Computed values

We ran PBEsol on Hf0.5Zr0.5O2:Ga (Pca2₁, 12.5% cation-site substitution, 3.12% of O sites vacant for charge balance) (in-plane lattice fixed to the polar phase's (001) plane at +2% biaxial strain, most stable orientation of this phase, one Hf14Zr14Ga4O62 special quasirandom structure) (remark: not checked against measurements) and found that its pseudocubic short-axis length is 4.962 Å, its intermediate edge length of the pseudocubic cell is 5.114 Å and its maximum pseudocubic lattice parameter is 5.349 Å.
When the reaction O(surface) + 2 HCl(g) → 2 Cl(surface) + H2O(g) on α-quartz SiO2(0001) after exchange of 4.9 O/nm² for Cl at a Cl:O ratio of 2:1, starting from the bare siloxane termination (1.44 nm^2 surface supercell) is calculated with (RPA+rSE)@PBEsol//r2SCAN+rVV10 (remark: not checked against measurements; a rebuilt layer, which a real surface needn't reach), the mean reaction energy between zero coverage and this coverage is -0.16 eV.
When the reaction Pt(CH3)3(Cp)* + H* → Pt(CH3)2(Cp)* + CH4* on Pt(111) is calculated with r2SCAN+rVV10//rev-vdW-DF2 (remark: this method puts whole depositions too far uphill; an adsorbate's ring lies on the surface, and has nearly left its metal), the ΔE_r (each adsorbed species calculated separately) is -2.23 eV.
We ran r2SCAN+rVV10 on rev-vdW-DF2 geometries on an ordered monolayer of the silanetriol C6H8O3Si (O-H* + R-Si(OH)3 → O-Si(OH)2R* + H2O, R = phenyl) on hydroxylated m-ZrO2(-111), 4.5 bridging OH groups per nm² (packing density 2.25 molecules/nm², 1 per supercell) (remark: not checked against measurements; the silanes aren't cross-linked; protons moved, so the layer isn't quite the equation's product; includes a rearrangement of the surface) and found that its ΔE_rxn per molecule (vs uncoated surface + gas, negative if favourable) is -1.85 eV.
We ran PBEsol ΔSCF on r2SCAN+rVV10 geometries on a Cl atom (in Cl3Si; bonded to Si, and to Pd of the surface) of reacted Si2Cl6 (split into Cl3Si (on Pd), 2 × Cl (on Pd) and ClSi (on Pd)) on adsorbate-free Pd (111) facet (coverage 0.95 × 10¹⁴ cm⁻²) (remark: its lab check passed, but had no case like this; other products may be lower) and found that its Cl 2p3/2 core-level binding energy relative to E_F (calibrated against one experimental peak) is 198.24 eV.
When amorphous indium zinc oxide (5:1 In:Zn) with one O replaced by N (in place of an O atom that had three In nearest neighbors at 2.05, 2.09 and 2.09 Å) is calculated with HISS (remark: a learned potential made the glass; not checked against measurements, and a related check on crystals missed; one site in one model; may include the glass's own relaxation; includes a lasting rearrangement of the glass), the (1+/1−) level's depth below the conduction band minimum is 0.83 eV and the (1+/1−) level relative to the valence band maximum is 1.80 eV.
When an ordered monolayer of the phosphonic acid C12H27O3P (R-PO(OH)2 → RPO3H* + ½ H2, R = dodecyl) on Nb(110) (clean surface) (packing density 4.34 molecules/nm², 1 per supercell) is calculated with rev-vdW-DF2, the no. of gauche bonds in tails is 0 per cell, the avg. no. of bonds to substrate is 4 per molecule and the mean d(O_mol–Nb_surf) is 2.32 Å.
We ran optB88-vdW//rev-vdW-DF2 on Al(CH3CH(CH2)CH3)2Br adsorbed on the aluminum-terminated (110) face of D0₂₃-type ZrAl3 (remark: the same calculation in rev-vdW-DF2 missed its lab check; some starts fell apart, so it may be short-lived) and found that its ΔE_ads (negative for stable adsorption) is -1.75 eV and its ΔE_form (ref. Al(s), HBr(g), CH4(g), H2(g)) is 2.02 eV.
When the reaction CoCl2* + SiCl3* → CoCl* + SiCl4* on Co/Si-terminated CoSi2(110) is calculated with RPBE//rev-vdW-DF2 (remark: this method puts whole depositions too far uphill), the ΔE_r (each adsorbed species calculated separately) is -0.23 eV.
When the etch step (*Ge)2(*GeH)Ge(OH) + HCl(g) → (*Ge)2(*GeH)GeCl + H2O(g) (HCl replacing OH) on Ge(100)-(2×1) fully covered by OH–Ge–Ge–H dimers, all oriented the same way within the row (reactive Ge, pre-reaction bond lengths O 1.80, Ge 2.44, Ge 2.45, Ge 2.52 Å, 1.80 Å bond broken, 1.28 nm² supercell) is calculated with transition-state theory on HSE06-D3(BJ)//r2SCAN+rVV10 (remark: r2SCAN+rVV10 missed its lab check on barriers; a higher saddle may lie on the way; a proton is already shared or passed in the adsorbed state; the saddle covers only a later part of the step), the log base 10 of the per-second reaction rate constant of the adsorbed species at 25 °C is 9.1, the log base 10 of the per-second reaction rate constant of the adsorbed species at 250 °C is 10.8 and the log base 10 of the per-second reaction rate constant of the adsorbed species at 600 °C is 11.7.
When tetragonal (P42/nmc) ZrO2 doped with Ca on 3.12% of the cation sites, with compensating vacancies on 1.56% and uncompensated vacancies on 3.12% of the O sites (zero stress, one Zr31CaO61 special quasirandom structure (SQS)) is calculated with LDA (remark: the same calculation in r2SCAN+rVV10 missed its lab check), the total energy difference with respect to the polar Pca2_1 polymorph is -9.4 meV per formula unit.
When a surface In atom (bonded to 5 O, and to S of the adsorbate; 0.8 Å below the adsorbate-free surface's top heavy atom; one of 2 alike) beside reacted H2S (split into SH (on In) and H (on O)) on bixbyite In2O3 exposing an adsorbate-free (111) plane (coverage 0.56 × 10¹⁴ cm⁻²) is calculated with r2SCAN+rVV10 (remark: other products may be lower), the shortest In-O bond distance is 2.13 Å, the maximum In–O bond length is 2.32 Å and the In(surface)-S(adsorbate) bond distance is 2.68 Å.
We ran rev-vdW-DF2//r2SCAN+rVV10 on the etch step (*N)2(*NH)SiF + HCl(g) → (*N)2SiClF···*NH2 (HCl adding across the Si-N back bond (to *NH)) on a-Si3N4 with 4.3 NH2/nm² and 4.3 NH/nm² (at the Si initially bonded to F (1.61 Å) and three N (1.70, 1.78 and 1.82 Å), 1.16 nm² cell) (remark: r2SCAN+rVV10 missed its lab check on barriers; a barrierless path may exist; a higher saddle may lie on the way; its edge-sharing tetrahedra may be unusually reactive; one patch of a glass that a learned potential made; one site of one small amorphous model; other bonds change too; the surface is metastable, as it has a lower form) and found that its ΔE‡ measured from the separated reactants is 0.21 eV and its ΔE‡_rev is 2.40 eV.
We ran HSE06 on a Ge dangling bond (backed by three Ge) with added F near the interface of GeO2 on Ge(001) (model 2) (0.0 angstroms inside the germanium from interface 2) (remark: one site in one model; shallow levels aren't counted; a lower structure may be missing) and found that its equilibrium charge state for any Fermi level position in the Ge gap is 0.00 e.
We ran binary-encounter-Bethe (BEB) theory on G0W0 levels//ωB97X-D3(BJ) on gaseous Zn(allyl)2 (name: bis(allyl)zinc) (remark: not checked against measurements) and found that its 70 eV total electron ionisation (EI) cross-section is 19.5 Å², its 100 eV total electron ionisation (EI) cross-section is 19.0 Å², its 200 eV total electron ionisation (EI) cross-section is 15.4 Å², its 500 eV total electron ionisation (EI) cross-section is 9.37 Å² and its 1000 eV total electron ionisation (EI) cross-section is 5.82 Å².
When the silicon nitride wet-etch step in which H2O cleaves the Si-N bond of the model cluster Si(NH2)2(OH)-NHSiH3 in aqueous solution (no additional explicit H2O molecules, 1 mol/L etchant, associative route) is calculated with r2SCAN-D4/SMD//B3LYP-D4 (remark: this method missed its lab check; probably overstates the barrier, as another protonated group would leave first; ωB97M-V's Si-N barriers are far below those from measured etch rates), the free energy of activation ΔG_act (25 °C, max. rise from reactants or any prior minimum) is 87.9 kJ mol⁻¹ and the log10 of the per-bond transition state theory rate in s⁻¹ at 25 °C in pure H2O is -2.6.
When the reaction HfH(cyclo[CCHCHCHCH])Cl* → HfHCl* + cyclo[CCHCHCHCH]* on Hf/N-terminated HfN(100) is calculated with RPBE//rev-vdW-DF2 (remark: this method puts whole depositions too far uphill), the ΔE_r (each adsorbed species calculated separately) is 1.78 eV.
We ran r2SCAN+rVV10//rev-vdW-DF2 on the reaction SiH4* + F* → SiH3* + HF* on Si-terminated tetragonal WSi2(112) precovered with 16.9 F per nm² (1.24 nm² cell) (remark: the same calculation in rev-vdW-DF2 missed its lab check on clean surfaces' barriers; the layer has a lower arrangement that the search missed; the surface itself rearranges; the layer rearranges into a higher form than its reference, and a lower one may exist; may include a further rebuilding of the surface) and found that its TS energy shift, covered minus clean surface, gas-referenced is 1.32 eV.
We ran PW6B95-D3(BJ)//ωB97X-D3(BJ) on the product complex of the gas-phase protolysis W((CH3)3CN)2(N(CH3)2)2 + HI → W((CH3)3CN)2(N(CH3)2)I + HN(CH3)2 (S = 0) (remark: not checked against measurements) and found that its H_rel (298 K, separated reactants as zero) is -134.3 kJ mol⁻¹.
We ran rev-vdW-DF2 on solid Ca(C5Me5)2(thf)2 (molecular solid, space group: C2/c, formula units per primitive cell: 4, packing: hypothetical, from the Sr analog) and found that its mass per unit volume is 1.171 g/cc and its lattice repeat distance along the unique axis is 20.254 Å.
When diffusion of the interstitial F in bulk MnP-type NiSi is calculated with RPBE (remark: not checked against measurements; a path might leave an antisite behind; some host atoms leave their sites in the lowest form), the E_m is 0.60 eV.
We ran HSE06 (relaxed in HSE06) on N on O's site in amorphous In-Ga-Zn oxide (In:Ga:Zn = 5:1:3) (at an O site originally bonded to Zn at 1.91 Å, Zn at 1.99 Å, In at 2.25 Å) (remark: a learned potential made the glass; not checked against measurements, and a related check on crystals missed; the RPA puts such levels lower in energy; one site in one model) and found that its (1+/1−) level's depth below the conduction band minimum is 0.32 eV.
When the second transition state in the aqueous cleavage of the Si-P bond of SiH2(OH)-PH2 (a cluster model of phosphorus-doped silicon) by F⁻ with NH4⁺ (3 further explicit waters, etchant at 1 mol/L, its parts already together, associative path; at this point: Si-P breaks) is calculated with B3LYP-D4/C-PCM, the length of the Si–P bond to the leaving group is 3.090 Å and the modulus of the imaginary frequency ω_i is 105 cm-1.
We ran rev-vdW-DF2//r2SCAN+rVV10 on the ligand transfer F* + AlCl(CH3)2 → CH3* + AlFCl(CH3), which hands CH3 to a top Ga atom (originally bonded to 3 F and 2 O; already with 1 CH3 in place of as many F) on fluorinated β-Ga2O3(010) with 11.6 F/nm² (1.37 nm^2 surface supercell) (remark: not checked against measurements; the ligand ends on another atom; the surface is metastable, as it has a lower form) and found that its reaction energy from the deepest bound state found to the separated products is 1.74 eV.